Calculated properties

* tetragonal Ag2AuVSe4 (silver gold vanadium selenide) (space group P-42m): r²SCAN (remark: doubtful: the cell and its end members may not have kept one structure) Au3VSe4–Ag3VSe4 mixing energy (P-43m endmembers as reference) -0.402 meV/atom